First-principles data

- a single Ru adatom on diamond(111), with one H on each top C atom: transition-state theory on PBEsol (remark: the same calculation in r2SCAN+rVV10 missed its lab check on barriers; it has partly or wholly broken a bond of the surface; assumes that the spin changes freely along the path; the prefactor is assumed, and may be tenfold off; only a scale, as the barrier is under 3 kT) single-path hopping rate in the most favorable direction at 250 °C 9.7e+11 s⁻¹, single-path hopping rate in the most favorable direction at 400 °C 2.1e+12 s⁻¹
- single molybdenum atom on the (111) face of palladium: transition-state theory on RPBE with PBEsol's prefactor (remark: the same calculation in r2SCAN+rVV10 missed its lab check on barriers; functionals disagree on its spin; the slab's magnetism may be an artefact; only a scale, as the barrier is under 3 kT) single-path hopping rate in the most favorable direction at 25 °C 2.7e+11 s⁻¹, single-path hopping rate in the most favorable direction at 100 °C 4.7e+11 s⁻¹, single-path hopping rate in the most favorable direction at 250 °C 8.8e+11 s⁻¹, single-path hopping rate in the most favorable direction at 400 °C 1.3e+12 s⁻¹
- a single Ir adatom on Cu(111) under 1.5% of biaxial tension: transition-state theory on PBEsol with r2SCAN+rVV10's prefactor (remark: not checked against measurements; functionals disagree on its spin; only a scale, as the barrier is under 3 kT) single-path hopping rate in the most favorable direction at 100 °C 9.7e+10 s⁻¹, single-path hopping rate in the most favorable direction at 250 °C 2.2e+11 s⁻¹, single-path hopping rate in the most favorable direction at 400 °C 3.3e+11 s⁻¹
- a single Cu adatom on W(110) with Pd in a quarter of its top layer: transition-state theory on PBEsol with r2SCAN+rVV10's prefactor (remark: not checked against measurements; the added element's arrangement is assumed) single-path hopping rate in the most favorable direction at 25 °C 16000 s⁻¹, single-path hopping rate in the most favorable direction at 100 °C 660000 s⁻¹, single-path hopping rate in the most favorable direction at 250 °C 4.6e+07 s⁻¹, single-path hopping rate in the most favorable direction at 400 °C 4.9e+08 s⁻¹
- a single Ru adatom on Os(0001): transition-state theory on r2SCAN+rVV10 (remark: this method missed its lab check on barriers; functionals disagree on its spin) single-path hopping rate in the most favorable direction at 25 °C 22000 s⁻¹, single-path hopping rate in the most favorable direction at 100 °C 950000 s⁻¹, single-path hopping rate in the most favorable direction at 250 °C 7e+07 s⁻¹, single-path hopping rate in the most favorable direction at 400 °C 7.5e+08 s⁻¹
- single Ru adatom on Mo(110) with 0.25 ML Ge substituted into the top layer: transition-state theory on r2SCAN+rVV10 (remark: not checked against measurements; the added element's arrangement is assumed) single-path hopping rate in the most favorable direction at 25 °C 1.7 s⁻¹, single-path hopping rate in the most favorable direction at 100 °C 430 s⁻¹, single-path hopping rate in the most favorable direction at 250 °C 240000 s⁻¹, single-path hopping rate in the most favorable direction at 400 °C 7.9e+06 s⁻¹
- single Cu adatom on Ta(110) with 0.25 ML Ge substituted into the top layer: transition-state theory on PBEsol with r2SCAN+rVV10's prefactor (remark: not checked against measurements; the clean slab's structure differs between functionals; the added element's arrangement is assumed) single-path hopping rate in the most favorable direction at 25 °C 8300 s⁻¹, single-path hopping rate in the most favorable direction at 100 °C 460000 s⁻¹, single-path hopping rate in the most favorable direction at 250 °C 4.4e+07 s⁻¹, single-path hopping rate in the most favorable direction at 400 °C 5.5e+08 s⁻¹
- single Cu adatom on 1 ML pseudomorphic Al/Ru(0001): transition-state theory on r2SCAN+rVV10 (remark: not checked against measurements; the added element's arrangement is assumed; only a scale, as the barrier is under 3 kT) single-path hopping rate in the most favorable direction at 100 °C 1.8e+11 s⁻¹, single-path hopping rate in the most favorable direction at 250 °C 3.7e+11 s⁻¹, single-path hopping rate in the most favorable direction at 400 °C 5.5e+11 s⁻¹
- single silver atom on the (111) face of aluminum: transition-state theory on r2SCAN+rVV10 (remark: this method missed its lab check on barriers; only a scale, as the barrier is under 3 kT) single-path hopping rate in the most favorable direction at 25 °C 7.3e+10 s⁻¹, single-path hopping rate in the most favorable direction at 100 °C 1.3e+11 s⁻¹, single-path hopping rate in the most favorable direction at 250 °C 2.6e+11 s⁻¹, single-path hopping rate in the most favorable direction at 400 °C 3.8e+11 s⁻¹
- single O atom on pristine α-Al₂O₃(0001): transition-state theory on HSE06//r2SCAN+rVV10 with r2SCAN+rVV10's prefactor (remark: the same calculation in r2SCAN+rVV10 missed its lab check on barriers) single-path hopping rate in the most favorable direction at 25 °C 4.7e-12 s⁻¹, single-path hopping rate in the most favorable direction at 100 °C 3.7e-07 s⁻¹, single-path hopping rate in the most favorable direction at 250 °C 0.15 s⁻¹, single-path hopping rate in the most favorable direction at 400 °C 190 s⁻¹
- single Ti atom adsorbed on clean TiC(100): transition-state theory on RPBE with r2SCAN+rVV10's prefactor (remark: the same calculation in r2SCAN+rVV10 missed its lab check on barriers) single-path hopping rate in the most favorable direction at 25 °C 60000 s⁻¹, single-path hopping rate in the most favorable direction at 100 °C 2.6e+06 s⁻¹, single-path hopping rate in the most favorable direction at 250 °C 1.9e+08 s⁻¹, single-path hopping rate in the most favorable direction at 400 °C 2e+09 s⁻¹
- single copper atom on the (111) face of rhodium: transition-state theory on PBEsol (remark: the same calculation in r2SCAN+rVV10 missed its lab check on barriers; only a scale, as the barrier is under 3 kT) single-path hopping rate in the most favorable direction at 250 °C 1.4e+11 s⁻¹, single-path hopping rate in the most favorable direction at 400 °C 2.5e+11 s⁻¹